Al2Sc in Fd-3m, free-standing 0.95 nm diameter [110] nanowire, 21 atoms per repeat, as Al14Sc7
functional: RPBE on rescaled r2SCAN geometries
maximum atomic magnetic moment: 0.43 μ_B
lowest site magnetic moment (largest moment taken as positive): 0.00 μ_B
signed sum of atomic magnetic moments in the 21-atom cell: 2.60 μ_B